Calculated properties

[MS-B86bl] FeSi2 in Cmce, Pb substituting for Fe (site 1 of 2), 1 in 8: calculated HOMO-LUMO gap = 0.000 eV
[TM] Mo3VSeTe7 in P3m1, Br substituting for Te (site 6 of 7), 1 in 21: calculated HOMO-LUMO gap = 0.000 eV
[WC] YNiBi in #119, under +2% of biaxial strain in the (001) plane: calculated HOMO-LUMO gap = 0.078 eV
[HSE06+D3(BJ)] W₃MoS₆Te₂ in #156, neutral tellurium vacancy (next to 3 W), 36-atom cell: calculated HOMO-LUMO gap = 0.054 eV
[optB88-vdW] CdHg₃Zn₂S₆ in #156: calculated HOMO-LUMO gap = 0.185 eV
[LDA] CdZn6Se3Te4 in R3m, neutral Te vacancy (site 4 of 4), 42-atom cell: calculated HOMO-LUMO gap = 0.027 eV
[MS-B86bl] YPdAs in #157: calculated HOMO-LUMO gap = 0.000 eV
[r2SCAN0+SOC] TaP in #109: calculated HOMO-LUMO gap = 0.046 eV